| Compound | Case | Functional | Remark | Result |
|---|---|---|---|---|
| SO₂ on fluorinated monoclinic HfO₂(-111) with 18.3 F/nm² | adsorbed as the whole molecule, 0.76 per square nanometre | r2SCAN+rVV10 | the surface is metastable, as it has a lower form; a bond of the surface opens | min. d(O–Hf), adsorbate O to surface Hf 2.38 angstrom; largest S-O bond length change upon adsorption 0.022 angstrom |
| Cu(110) + 11.2 Br/nm² (adsorbed on the bare surface) | reaction Br(g) → Br(surface), 0.72 nm² surface cell | r2SCAN+rVV10 | this method missed its lab check; a rebuilt layer, which a real surface needn't reach | avg. reaction energy, zero to current coverage -2.92 eV |
| Ru(0001) surface with a monolayer of hydrogen adsorbed at fcc hollow sites | O atom (in HO4Ru; bonded to H and Ru) of reacted RuO4 (turned into HO4Ru (with H from the slab, on Ru)), 0.99 nm⁻² coverage | r2SCAN+rVV10 | other products may be lower | O–H bond length 0.97 angstrom; O–Ru bond length 1.88 angstrom; height z (z = 0 at the top heavy atom of the adsorbate-free surface) 3.6 angstrom |
| gaseous SnEt | name: ethyltin | r2SCAN-D4//ωB97X-D3(BJ) | not checked against measurements | vertical IE 6.82 eV; first adiabatic ionization energy 6.79 eV; vertical electron affinity 1.05 eV; adiabatic electron affinity 1.10 eV; vertical detachment energy of the anion 1.11 eV |
| NiSi₂ | [11-2]-oriented open step edge on the (111) face, fluorite structure, unreconstructed, terrace ending in a whole Si-Ni-Si layer, one layer high, from the vicinal (132) surface with terraces 7.6 Å wide, second lowest-energy edge termination in PBEsol at midway chemical potentials, whose least coordinated atom is Si with 5 neighbours, with 1 more Si atom per period than the crystal and its terraces would have, mean over the Ni atoms with 7 neighbours within 2.80 Å | DFT-PBEsol | - | displacement u⊥ from the bulk lattice site (normal to the vicinal plane, positive outwards) -0.04 angstrom; mean signed deviation of bond lengths from their bulk values -0.2 %; centre of gravity of the occupied d states referenced to the Fermi energy -3.13 eV |
| clean (0001) surface of β-Si₃N₄ | N atom (in C9H24HfN3; bonded to 2 C and Hf) of the adsorbed product of the step Hf(NEtMe)4 → Hf(NEtMe)3* + NEtMe*, 0.67 nm⁻² coverage | HSE06 ΔSCF on r2SCAN+rVV10 geometries | its lab check passed, but had no case like this; the surface is metastable, as it has a lower form; the product may have lower forms | N 1s binding energy (referenced to the vacuum level of the adsorbate-free surface, calibrated to one measured line) 404.58 eV; N 1s binding energy shift relative to the substrate peak 1.92 eV |
| reaction NiCl2* + Si* → NiCl* + SiCl* on Ni/Si-terminated NiSi(111) | - | harmonic transition-state theory on rev-vdW-DF2 | this method missed its lab check on barriers | log10 k_fwd (s⁻¹ per site, unit coverages) at 200 °C 7.1; log10 k_fwd (s⁻¹ per site, unit coverages) at 300 °C 8.1; log10 k_fwd (s⁻¹ per site, unit coverages) at 400 °C 8.8; log10 kb (s⁻¹ per site, unit coverages) at 300 °C 4.9 |
| amorphous WO₃ surface bearing 4.1 OH groups per square nanometer, a model of the native oxide on W metal | MoCl5 adsorbed, 1.46 nm² supercell | transition-state theory on HSE06-D3(BJ)//r2SCAN+rVV10 | not checked against measurements; one patch of a glass that a learned potential made | Arrhenius activation energy of molecular desorption at 250 °C 1.36 eV; log10 of the molecular desorption rate constant in s⁻¹ at 150 °C 1.9; log10 of the molecular desorption rate constant in s⁻¹ at 250 °C 5.1; log10 of the molecular desorption rate constant in s⁻¹ at 350 °C 7.1; log10 of the molecular desorption rate constant in s⁻¹ at 450 °C 8.6 |
| a-InGaZnO₄ (low density, 5.53 g/cc) | In atom (with a share of the trapped electrons; neighbours O at 2.09, 2.15, 2.22 and 2.28 Å; nearest metal In at 2.68 Å; 4.54 Å from the defect) at an O vacancy holding one H (charge -1; as H on metal; the missing O was bonded to 1 In, 1 Ga and 1 Zn; nearest metals Ga at 1.8 Å, Zn at 1.9 Å, In at 2.6 Å, Ga at 2.8 Å and Ga at 3.4 Å) | LAK on r2SCAN geometries | such values missed their lab check, which had only other elements; a learned potential made the glass; metals trap two of the electrons, and in HSE06 such forms are almost never as stable as charge +1 | C_Q (e²qQ/h) of ¹¹⁵In -246 MHz; quadrupole asymmetry parameter η 0.55 |
| diamond cubic Si | Znᵢ, charge +1, spin 1/2, about Td symmetry, nucleus: Si with 4 Si at 2.36 to 2.42 Å and 1 Zn at 2.76 Å, 2.76 Å from the atom with the most spin, mean of 6 alike | DD-PBE0 on HSE06 geometries | probably depends on the cell's size | Voronoi atomic spin population ρ 0.016 electrons |
| the aqueous cleavage of the Si-O bond of Si(OH)2-O in the ring Si(OH)2O(SiH2O)4 (a cluster model of SiO2) by water | 3 further explicit waters, in pure water, an alternative to the lowest path found, associative path | ωB97M-V/C-PCM//B3LYP-D4 | this method missed its lab check | activation free energy at 25 °C (largest rise from the reactants or any earlier minimum) 90.7 kJ/mol |
| aqueous conversion of [Co(C2H4NO2)2(H2O)2] (octahedral, quartet, ligand bound by 2 amine N and 2 carboxyl O) to [Co(C2H4NO2)2(H2O)] (trigonal bipyramidal, quartet, ligand bound by 2 amine N and 2 carboxyl O) | balanced by liquid water; ligand, in any protonation state: glycinate | ωB97M-V/SMD//B3LYP-D4 with no outer waters | not checked against measurements | change in standard Gibbs free energy at 25 °C 7.9 kJ/mol |